Simulation summary

Crystal	Symmetry	Method	Result
RbTl2Ga3F12	R-3m, No. 166	DFT (r2SCAN)	electron density of states mass 0.76 m_e; effective density of conduction states at 300 K 1.7e+19 per cm³; distance to the next conduction band 0.85 eV; hole mass 17 m_e; hole density of states mass 23 m_e; effective density of valence states at 300 K 2.7e+21 per cm³
ZnHfCl6	P-31c	r²SCAN+rVV10	mean Bader charge (Zn) 1.24 e; mean Bader charge (Hf) 2.50 e; mean Bader charge (Cl) -0.62 e
La2Rh2AuSi3	Amm2, No. 38	DFT (r2SCAN)	reflectance (450 nm) 42 %; reflectance (550 nm) 44 %; reflectance (633 nm) 47 %; reflectance (650 nm) 48 %
Li2SiTe3	Cmc21, No. 36	r²SCAN+rVV10	nearest neighbours (Si–Te) 2.46 Å; nearest neighbours (Li–Te) 2.73 Å